PBEsol+U gives a lead dopant on an antimony site in a sheet of Br2CoO3Sb2 (25% Pb) (remark: not the ground state) a theoretical gap between the highest occupied and lowest unoccupied levels of 0.072 eV.

optB88-vdW gives a bismuth dopant on a tin site (site 2 of 2) in HgMgP4Sn2 (#82) (1 in 8) a theoretical gap between the highest occupied and lowest unoccupied levels of 0.000 eV.

CAM-B3LYP predicts that a neutral vacant oxygen site (site 4 of 4) in F2MgMnO8P2V (#2) (30-atom cell) has a theoretical gap between the highest occupied and lowest unoccupied levels of 2.961 eV, a total magnetic moment per cell of 12 μB and a largest local magnetic moment (spin contribution) of 4.268 μB.

MS-B86bl gives a tin dopant on a bismuth site in BiMnNa (#129) (1 in 8) a theoretical gap between the highest occupied and lowest unoccupied levels of 0.000 eV.